Simulation summary

Formula & Symmetry & Method & Net magnetic moment [μB/atom] \\
\hline
CrSc3O6 & R-3 & BEEF-vdW & 0.30 \\